Computed values

formula  symmetry  functional  volume [Å³ per atom]
Pb5Ge11  P3m1, no. 156  PBEsol  28.0